First-principles data

Ba4CaO5 (R-3m); r2SCAN+rVV10; formation energy: -2.86 eV/atom
LiMnSn₂O₆ (C2/m, #12); r2SCAN+U; formation energy: -1.91 eV/atom
Ba₃ZnGa₂Al₃ (P-62m, #189); r²SCAN; formation energy: -0.35 eV/atom
Cs₂LiScBr₆ (Fm-3m, #225); r²SCAN; formation energy: -2.01 eV/atom
Hf3Pt3Sb4 (I-43d); r2SCAN+rVV10; formation energy: -0.80 eV/atom
FeSbF8 (Cmme); GGA-PBE; formation energy: -2.19 eV/atom
Li₂Mn₃Te₄ (C2/m, #12); r2SCAN+rVV10; formation energy: -0.73 eV/atom
Sc2MgSi2 (P4/mbm); r²SCAN; formation energy: -0.71 eV/atom
LuSc₂Hf₆ (P6₃/mmc, #194); r²SCAN; formation energy: 0.02 eV/atom
HfMnPd₂ (Fm-3m, #225); r²SCAN; formation energy: -0.59 eV/atom
CsRb₃O₂ (P-4m2, #115); r²SCAN; formation energy: -1.05 eV/atom
BaSrFe₄O₈ (P-31m, #162); r²SCAN; formation energy: -2.18 eV/atom